Calculated properties

| crystal | space group | system | theory | remark | result |
|---|---|---|---|---|---|
| a-InGaZnO₄ (6.9 OH/nm²) | - | surface In atom (bonded to 4 O; 1.2 Å below the adsorbate-free surface's top heavy atom) beside the adsorbed product of the step O-H* + O-ZnEt* → (O)2Zn* + C2H6 (earlier: ZnEt2 binds at O-H and loses Et as C2H6), surface coverage 0.86 nm⁻² | r²SCAN on r²SCAN+rVV10 geometries | one small patch, and a learned potential made the glass; the surface is metastable, as it has a lower form; the product may have lower forms | In Bader charge (ground state) 1.86 e; Bader charge on In in the core-hole state, including the charge of the hole 2.28 e |
| hydroxylated w-ZnO(101̄0), 3.0 OH_t + 3.0 OH_b + 3.0 H₂O per nm² | - | Si atom (in Cl5Si2; bonded to 3 Cl and Si) of the adsorbed product of the step O-H* + Si2Cl6 → O-Si(SiCl3)Cl2* + HCl (SiCl3 = trichlorosilyl), surface coverage 0.75 nm⁻² | r²SCAN ΔSCF on r²SCAN+rVV10 geometries | its lab check passed, but had no case like this; the product may have lower forms | Si 2p3/2 core ionization energy (relative to the vacuum level of the surface with no adsorbate, calibrated using one experimental peak) 107.70 eV |
| Si | - | nickel–indium complex (Niᵢ–In_Si), total spin moment of 1 μB in the 0 charge state and 0 μB in the -1 charge state, with a metastable structure in the 0 charge state | HISS | such values missed their lab check | vertical excitation energy from the defect level to the CBM, initial charge state -1 1.01 eV; vertical emission energy for radiative capture of a hole by the defect in charge state -1 0.41 eV; E_abs for hole photoemission to the valence band from q = 0 (vertical) 1.37 eV |
| non-polar orthorhombic (Pbcn) Hf0.5Zr0.5O2 with Y on 6.25% of the cation sites and Ta on 6.25% of the cation sites | - | clamped to the polar phase's (001) plane at -2% biaxial strain, in its own lowest orientation, one quasi-random Hf14Zr14Y2Ta2O64 cell | r²SCAN+rVV10 | not checked against measurements | shortest lattice parameter of the pseudocubic cell 4.949 Å; pseudocubic lattice parameter bpc, with apc ≤ bpc ≤ cpc 5.150 Å; largest of the three pseudocubic cell lengths 5.722 Å |
| amorphous Al2O3 on β-Ga2O3(-201) | - | Ga atom (bonded to 3 O at 1.88 to 2.08 Å and 1 Ga at 2.61 Å; 1.5 Å from the defect's centre; 0.7 Å into the β-Ga2O3 from the interface) at an O vacancy (charge 0; 0.8 Å into the β-Ga2O3 from the interface) in a stack | HSE06 ΔSCF | atoms' shifts narrowly missed their lab check; one small model of the interface; the glass has partly ordered | core-level Ga 2p binding-energy shift relative to the mean line inside the β-Ga₂O₃ without the defect -0.64 eV |
| short-circuited RuAl(001)/wz-Zn₀.₆₇Mg₀.₃₃O(0001)/RuAl(001) heterostructure with each electrode terminated by its Al plane | - | 8 cation planes thick, ordered alloy with zigzag chains of the rarer cation, CsCl-type RuAl strained to fit the film, abrupt single-domain model, at the interface that the polarization points away from | r²SCAN+rVV10 | not checked against measurements; the electrode is strained by up to 5.9% | 2D density of O(film)···Al(electrode) close contacts 11.0 per nm²; minimum distance between O in the film and Al in the electrode 1.79 Å; mean contact distance between the film's oxygen and the electrode's aluminum atoms 1.81 Å; 2D density of Zn(film)···Al(electrode) close contacts 1.2 per nm²; minimum distance between Zn in the film and Al in the electrode 2.57 Å; mean contact distance between the film's zinc and the electrode's aluminum atoms 2.57 Å |
| theta-Al2O3 | C2/m | Si on Al's site next to Si on Al's site, charge -1, spin 1/2, on the Al site with 4 O at a mean 1.77 Å and the Al site with 6 O at a mean 1.93 Å, about Cs symmetry, nucleus: Si with 3 O at 1.67 to 1.70 Å and 1 Si at 2.23 Å, part of the defect and with the most spin | HSE06 | this charge is never the stable one; the isotropic part lacks core polarization | smallest-magnitude principal value of the ²⁹Si hyperfine tensor -64.9 MHz; median-magnitude eigenvalue of A(²⁹Si) -66.3 MHz; ²⁹Si A-tensor eigenvalue of greatest magnitude -120 MHz |
| the gas-phase protolysis WCl4I + HI → WCl3I2 + HCl | - | - | PW6B95-D3(BJ)//ωB97X-D3(BJ) | the same calculation in ωB97M-V missed its lab check on transition metals' reaction enthalpies; strong spin-orbit coupling is left out | ΔH_rxn at 298 K -1.8 kJ/mol |
| amorphous In-Ga oxide (In:Ga = 2:1) | - | In atom (with a share of the trapped electrons; neighbours O at 2.16, 2.18, 2.25, 2.39 and 2.46 Å; nearest metal In at 2.81 Å; 3.01 Å from the defect) at interstitial H (charge -1; as a hydroxyl; nearest metals Ga at 2.4 Å, In at 2.5 Å, In at 2.6 Å, In at 2.6 Å and In at 2.9 Å) | r2SCAN | not checked against measurements; a learned potential made the glass; it may ionize in a larger cell; metals trap two of the electrons, and in HSE06 such forms are almost never as stable as charge +1; without the cell's charged background, about 0.2 eV higher per unit of positive charge; with the core hole its sign may differ | initial-state contribution to the In 1s binding energy shift from the average over In atoms in the defect-free film 0.27 eV; initial-state contribution to the In 1s binding energy shift, referenced to the same atom with no defect present 0.23 eV |
| amorphous SiO₂ with a surface OH density of 4.1 nm⁻² | - | band of the rock of CH3 bonded to C (mixed with the rock of CH3 bonded to N; rock of CH2 bonded to C and N; the higher in wavenumber of 2 such; one mode per cell) at the reacting site after the step O-H* + (O)2Hf(NEtMe)2* → (O)3Hf(NEtMe)* + HNEtMe (earlier: Hf(NEtMe)4 binds at O-H and loses NEtMe as HNEtMe, then the grafted group loses NEtMe as HNEtMe to another O-H), computational cell 1.5 nm² in area | rev-vdW-DF2 | not checked against measurements; one small patch, and a learned potential made the glass; the product may have lower forms | surface-normal component of the infrared intensity per cell 13 km/mol |
| clean GaAs(110) surface | - | etch step (*As)2(*AsCl)GaCl → the surface without it + GaCl(g) (GaCl leaving; once the site has reacted with 1 Cl2), simulation box with 1.35 nm² in-plane area | RPBE//r²SCAN+rVV10 | not checked against measurements; a spin crossing wasn't calculated; a structure isn't fully relaxed; it's only for a move to another site; the saddle may be that of another motion | ΔE‡ 2.00 eV; reverse barrier height measured from the adsorbed product state 1.09 eV |
| ZnMgSe₂ | P4̄m2, no. 115 | palladium substitutional on magnesium (Pd_Mg), ordered alloy, at the chemical-potential limit that minimizes the defect formation energy, μ_Pd = -0.26 eV and μ_Mg = -2.44 eV referenced to the elements | r²SCAN+rVV10 with HSE06 band edges | an unsure finite-size correction; not checked against measurements | formation energy (charge +3, Fermi level at VBM) 1.48 eV |
| gallium zinc oxide (amorphous, 5 Ga per 1 Zn) | - | O atom (neighbours Zn at 1.89 Å (which has 3 O), Ga at 1.91 Å (5 O), Ga at 1.94 Å (6 O)), defect-free, melt-quenched sample 6, broadened by 1 eV, energy scale aligned to the experimental peak of ZnO | r²SCAN with half a core hole | not checked against measurements; a learned potential made the glass | O K-edge XAS peak cross-section (1st of 3 peaks) 0.91 Mb; O K-edge absorption cross section at the 2nd of 3 peaks 0.86 Mb; absolute height of the 3rd of 3 oxygen K-edge absorption peaks 1.09 Mb |
| Ce-substituted α-PbO₂-type TiO₂ (1 Ce_Ti per 16 f.u.) | - | at equilibrium lattice parameters | PBEsol | the same calculation in r2SCAN+rVV10 missed its lab check; the rutile cell can't hold a distortion that may lower it; these methods wrongly put other TiO2 phases below rutile; the α-PbO2-type cell's phonons weren't tested | E − E_rutile -42.0 meV per formula unit |
| monoclinic HfO₂ | - | lutetium substitutional on hafnium (Lu_Hf), charge +1, spin 1, about C1 symmetry, nucleus: O with 3 Hf at 2.05 to 2.15 Å, 2.66 Å from the atom with the most spin | r²SCAN on HSE06 geometries | a lower, rearranged state exists; in a test radical the isotropic part was over 25% off the all-electron value | Fermi contact hyperfine coupling a_iso of ¹⁷O -6.32 MHz; ¹⁷O dipolar hyperfine coupling T (A∥ = a_iso + 2T) -5.98 MHz |
| gallium zinc oxide (amorphous, 1 Ga per 2 Zn) | - | Ga atom (neighbours O at 1.85, 1.87 and 1.88 Å; H at 1.64 Å; nearest metal Zn at 2.96 Å; 1.64 Å from the defect) at an O vacancy holding one H (charge +1; as H on metal; the missing O was bonded to 1 Ga and 3 Zn; nearest metals Ga at 1.8 Å, Zn at 2.0 Å, Zn at 2.3 Å, Zn at 3.1 Å and Ga at 3.4 Å) | HSE06 ΔSCF on r²SCAN geometries | not checked against measurements; a learned potential made the glass; includes a lasting rearrangement of the glass; without the cell's charged background, about 0.2 eV higher per unit of positive charge | Ga 2p chemical shift in binding energy, referenced to the average of all Ga sites in the defect-free film 0.61 eV |
| added cobalt atom in amorphous SiOₓ at x = 1.75 | - | charge state -1, EF at midgap, averaged over the lowest-energy site of each cell | r²SCAN+rVV10 on r²SCAN geometries | not checked against measurements; the glass is a bond-switching model | incorporation energy with respect to bulk Co 3.90 eV; solution energy relative to a free Co atom -0.99 eV |
| SiClI₃(ads) → SiClI₂(ads) + I(ads) on tetragonal MoSi₂(110) (Mo/Si termination) | - | - | r²SCAN+rVV10//rev-vdW-DF2 | the same calculation in rev-vdW-DF2 missed its lab check; the barrier may be too low, as DFT didn't follow the whole path | Ea from the adsorbed reactant 0.32 eV; transition-state energy referenced to the vapor-phase reactant -2.69 eV |
| gas-phase protolysis Mo((CH3)3CN)2Cl2 + CH3OH → Mo((CH3)3CN)2(CH3O)Cl + HCl | - | - | PW6B95-D3(BJ)//ωB97X-D3(BJ) | the same calculation in ωB97M-V missed its lab check on activation energies; the saddle lies below the separated products | enthalpy of activation at 298 K (singlet pathway, from separated reactants) 33.6 kJ/mol |
| hydrogen interstitial (H_i) in a-In-W-Zn-O with In:W:Zn = 3:1:2 | - | averaged over sites | HSE06 | a learned potential made the glass; not checked against measurements | lowest single-hop barrier for proton transfer to another O, charge +1 0.73 eV; easiest single-hop barrier for conversion of metal-bound hydrogen to hydroxyl, charge state -1 0.98 eV |
| reaction TiBr4* → TiBr3* + Br* on Al-terminated γ-TiAl(110) precovered with 17.5 Al per nm² | - | slab area 1.37 × 10⁻¹⁴ cm² per cell | harmonic transition-state theory on optB88-vdW//rev-vdW-DF2 | the same calculation in rev-vdW-DF2 missed its lab check on clean surfaces' barriers; may be too fast, as any rise to the separated fragments isn't counted | log10 of the forward rate coefficient in s⁻¹ at 200 °C 11.3; log10 of the forward rate coefficient in s⁻¹ at 300 °C 11.5; log10 of the forward rate coefficient in s⁻¹ at 400 °C 11.7; log10 of the reactive sticking probability at 300 °C 0.0 |
| amorphous indium zinc oxide (In:Zn = 5:1 in atomic ratio) with interstitial oxygen | - | - | r2SCAN | a learned potential made the glass; not checked against measurements; it may sooner change its charge at most sites; a lower hop is often missed | standard deviation over sites of the lowest single-hop barrier (charge -2, the spare oxide ion moves on) 0.33 eV; standard deviation over sites of the lowest single-hop barrier (charge 0, the O-O bond passes to another pair of O) 0.19 eV |
| RuO4 adsorbed on Ru(10-15) precovered with 8.9 NH per nm² | - | 1.35 nm² cell | RPBE//rev-vdW-DF2 | the same calculation in rev-vdW-DF2 missed its lab check on clean surfaces; the layer rearranges into a higher form than its reference, and a lower one may exist | adsorption energy, with more negative values meaning stronger binding -2.19 eV |
| transition state for the gas-phase silylation reaction MoO₂I₂ + Si₂Cl₆ → MoO₂(SiCl₃)I + SiCl₃I | - | singlet-state reaction | ωB97X-D3(BJ) | - | distance between the Mo and I atoms of the bond being broken 2.80 Å; Mo-I Mayer bond order (breaking bond) 0.71; breaking Si–Si bond length 2.64 Å; Mayer BO (Si-Si, breaking) 0.54; length of the developing molybdenum–silicon bond 2.84 Å; Mayer bond index for the forming Mo-Si bond 0.34 |